| formula | space group | case | functional | remark | result |
|---|---|---|---|---|---|
| tungsten silicide (W<sub>3</sub>Si<sub>4</sub>) | I4/mmm | (101)-oriented surface, outermost layer Si, subsurface W, Si, W, Si and W | r²SCAN | - | displacement of surface silicon atoms away from the middle of the slab -0.11 Å |
| EuF2 | Fm-3m | (100) surface, ending in half a plane of Eu over 2 F | r²SCAN | - | surface energy 0.9 J/m² |
| K<sub>2</sub>AgSbS<sub>4</sub> | Pnn2 | Si-on-Sb substitution | r2SCAN+rVV10 with HSE06 band edges | further charges may be stable | emission linewidth at 300 K for electron capture by the 0 charge state 0.40 eV |
| Be<sub>2</sub>Sn<sub>2</sub>As<sub>3</sub>P | C2 | (11-1)-oriented surface, outermost layer As, subsurface Sn, from the bulk band edges | HSE | - | EA 4.0 eV |